LiTlHg2I6 in R-3
functional: r2SCAN+rVV10
first-neighbor distance r(Hg–I): 2.73 angstrom
first-neighbor distance r(Li–I): 2.95 angstrom
first-neighbor distance r(Tl–I): 3.41 angstrom

Cu2PuBr6 in P21/c
functional: r2SCAN+U+rVV10
first-neighbor distance r(Cu–Br): 2.39 angstrom
first-neighbor distance r(Pu–Br): 2.76 angstrom

MoF3 in R-3c
functional: r2SCAN+U
first-neighbor distance r(Mo–F): 2.06 angstrom

Cu2NiSiSe4 in Fmm2
functional: r²SCAN
first-neighbor distance r(Si–Se): 2.30 angstrom
first-neighbor distance r(Ni–Se): 2.38 angstrom
first-neighbor distance r(Cu–Se): 2.39 angstrom

K2FePt2O6 in C2/m
functional: r2SCAN+U
first-neighbor distance r(Pt–O): 2.04 angstrom
first-neighbor distance r(Fe–O): 2.13 angstrom
first-neighbor distance r(K–O): 2.69 angstrom

CsAgPuS3 in Cmcm
functional: r2SCAN+rVV10
first-neighbor distance r(Ag–S): 2.47 angstrom
first-neighbor distance r(Pu–S): 2.73 angstrom
first-neighbor distance r(Cs–S): 3.48 angstrom

TbScGe in I4/mmm
functional: r²SCAN
first-neighbor distance r(Sc–Ge): 2.90 angstrom
first-neighbor distance r(Tb–Ge): 3.04 angstrom

BaMg6Tl2 in P4/mmm
functional: r²SCAN
first-neighbor distance r(Mg–Tl): 2.92 angstrom
minimum Mg–Mg interatomic distance: 3.16 angstrom
first-neighbor distance r(Ba–Tl): 3.74 angstrom

LaYNiRh in Amm2
functional: r²SCAN
first-neighbor distance r(Ni–Rh): 2.71 angstrom
first-neighbor distance r(Y–Rh): 2.91 angstrom
first-neighbor distance r(La–Ni): 2.94 angstrom

La6Pt3Te in P21/m
functional: r²SCAN
first-neighbor distance r(La–Pt): 2.87 angstrom
first-neighbor distance r(La–Te): 3.37 angstrom

TlHoGeBr6 in P312
functional: r2SCAN+rVV10
first-neighbor distance r(Ho–Br): 2.78 angstrom
first-neighbor distance r(Ge–Br): 2.79 angstrom
first-neighbor distance r(Tl–Br): 3.25 angstrom

Sr3Sn2N2 in I4/mmm
functional: r²SCAN
first-neighbor distance r(Sn–N): 2.05 angstrom
first-neighbor distance r(Sr–N): 2.54 angstrom
first-neighbor distance r(Sr–Sn): 3.48 angstrom

Y2Fe2Sn2C in C2/m
functional: r²SCAN
first-neighbor distance r(Fe–C): 1.90 angstrom
first-neighbor distance r(Y–C): 2.56 angstrom
first-neighbor distance r(Fe–Sn): 2.64 angstrom

NbRhZn in Imm2
functional: r²SCAN
first-neighbor distance r(Nb–Rh): 2.68 angstrom
first-neighbor distance r(Nb–Zn): 2.70 angstrom

Ac2FeInO6 in C2/m
functional: r2SCAN+U
first-neighbor distance r(Fe–O): 2.02 angstrom
first-neighbor distance r(In–O): 2.15 angstrom
first-neighbor distance r(Ac–O): 2.49 angstrom

MnPdAu2 in P4/mmm
functional: r²SCAN
first-neighbor distance r(Mn–Au): 2.83 angstrom
first-neighbor distance r(Pd–Au): 2.83 angstrom